Simulation summary

Calculations on a neutral C antisite on the Al site (CAl) in TiMoAlC (P6$_3$mc) (32-atom cell) with r²SCAN yield a density of states within about 0.4 eV of the Fermi energy of 0.445 states/eV per atom.
Calculations on a 2D sheet of In$_6$Ga$_2$TeSe$_7$ (Cm) (2 layers) with HSE06+D3 (remark: doubtful) yield an electron affinity χ of 4.05 eV.
With HSE, we obtain for the (010) surface of AgCu6 (Immm) (5.2 Å film) a theoretical E$_g$ of 0.00 eV.
With optB88-vdW, we obtain for the (10-10) surface of PtAl4Si (R-3m) (4.9 Å film) (remark: doubtful: it includes the strain energy of another functional's geometry) a surface energy σ of 1.21 J/m^2.
Calculations on the (010) surface of alpha-PbO2 (Pbcn) (8.9 Å film) with HSE yield an electron affinity χ of 7.14 eV.
With OFR2, we obtain for Sn4AsTe7 (P-3m1) a density of states within about 0.4 eV of the Fermi energy of 0.447 states/eV per atom.
With v2-sregTM, we obtain for the (1 0 0) surface plane of BaPtIn$_3$ (I4mm) (7.1 Å film) an electron work function of 3.60 eV.
With GGA-PBEsol, we obtain for Ca$_4$FeMnNiC$_5$ (Cm) a bulk modulus K of 85 GPa.
With r²SCAN, we obtain for the neutral O vacancy (VO) (site 4 of 4) in YLuNb$_2$O$_8$ (P2) (24-atom cell) a maximum change in position of a host atom of 0.220 angstrom.
With HSE, we obtain for Cl on the O site (ClO) (site 3 of 5) in lead scandium tantalate (Pb$_2$ScTaO$_6$) (Pmm2) (8.33% Cl) (remark: doubtful) a M$_{tot}$ per cell of 0.000 μB and a highest spin moment of any atom of 0.000 μB.
With MACE-MPA-0 (machine-learned potential), we obtain for HfFe$_2$Al (Immm) a longitudinal wave velocity of the polycrystalline aggregate of 5.521 km/s, a polycrystalline transverse sound velocity of 3.200 km/s and a Debye temperature from elastic constants of 442.3 K.
Calculations on CmCdO$_2$ (P4/mmm) with PBEsol+U yield an atomic volume of 15.0 Å3/atom.
Calculations on the neutral Cr vacancy (VCr) in Mo$_2$CrPtN (P4/mmm) (30-atom cell) with HSE (remark: doubtful) yield a M$_{tot}$ per cell of 3.696 μB and a highest spin moment of any atom of 3.104 μB.
With HSE, we obtain for Ga substituting for Zn (7-fold site) in La2Zn6Ge3 (P-62m) (1 in 18) a density of states within about 0.4 eV of the Fermi energy of 0.176 states/eV per atom.
Calculations on Ti on the Te site (TiTe) in beta-tellurium trioxide (1 in 8) with DFT-LDA (remark: doubtful: it includes the strain energy of another functional's geometry) yield a substitution energy of -2.25 eV.
With r²SCAN, we obtain for the (0 0 1) surface plane of In$_3$Se$_2$S$_2$ (C2/m) (6.6 Å film) an electron work function of 4.72 eV.
Calculations on the (110) surface of PtGaGe (F-43m) (4.2 Å film) with v2-sregTM (remark: doubtful) yield an electron work function of 4.66 eV.
With DSH, we obtain for Ca on the Zn site (CaZn) in zinc selenite (ZnSeO$_3$) (Pnma) (1 in 8) a theoretical widest band gap in the vicinity of the Fermi level of 6.192 eV and a theoretical highest occupied to lowest unoccupied eigenvalue gap of 6.192 eV.
Calculations on the neutral Ge vacancy (VGe) (site 2 of 5) in Ti$_5$Pt$_4$NiGe$_5$ (Cm) (45-atom cell, from the pure elements) with SCAN+rVV10 (remark: doubtful: it includes the strain energy of another functional's geometry) yield an E$_f$ of 4.80 eV.
With r²SCAN, we obtain for the neutral Ni vacancy (VNi) (site 1 of 2) in FePdNi$_6$ (P$\bar{6}$m2) (24-atom cell) (remark: doubtful) a M$_{tot}$ per cell of 22.51 μB.
With GGA-PBEsol, we obtain for a neutral He interstitial (He$_\text{i}$) in Yb$_3$Pd$_4$ (R$\bar{3}$) (28-atom cell, Pd-rich) (remark: doubtful) an E$_f$ of 1.99 eV.
Calculations on the (0001) surface of C40 NbSi2 (P6222) (11.0 Å film) with DFT-LDA yield an electron work function of 4.32 eV. As measured, NbSi2 (P6222) has a work function of 4.18 eV (298 K).
With r²SCAN, we obtain for the (1 0 0) surface plane of VRh (Cmmm) (8.6 Å film) a surface energy σ of 3.08 J/m^2.
With DFT-LDA, we obtain for the (1 0 0) surface plane of CaNi$_4$Sb$_2$ (I4/mcm) (7.6 Å film) (remark: doubtful: it includes the strain energy of another functional's geometry) a surface energy σ of 1.51 J/m^2.